{"compound": "Sr4TeSe3", "space_group": "P4/mmm, tetragonal", "method": "DFT (LDA)", "theoretical bandgap [eV]": 1.59}
{"compound": "Sc2RhZn", "space_group": "P4/mmm, tetragonal", "method": "hybrid DFT (HSE06)", "theoretical bandgap [eV]": 0.00}
{"compound": "Y6In2GaP3", "space_group": "C2/m, monoclinic", "system": "+1% (010) biaxial strain", "method": "BLYP", "theoretical bandgap [eV]": 0.00}
{"compound": "CdZnHg2STe3", "space_group": "Amm2, orthorhombic", "system": "-0.8% (001) biaxial strain", "method": "B3PW91", "theoretical bandgap [eV]": 1.01}
{"compound": "CH4", "space_group": "I-43m, cubic", "method": "DFT (LDA)", "theoretical bandgap [eV]": 7.59}
{"compound": "HfZrSe2Te2", "space_group": "P-3m1, trigonal", "method": "HISS", "theoretical bandgap [eV]": 0.00}
{"compound": "MgZnSe2", "space_group": "P-4m2, tetragonal", "method": "hybrid DFT (HSE06)", "theoretical bandgap [eV]": 2.91}
{"compound": "GaAlN2", "space_group": "P4/mmm, tetragonal", "method": "rMS-RPBEl", "theoretical bandgap [eV]": 1.20}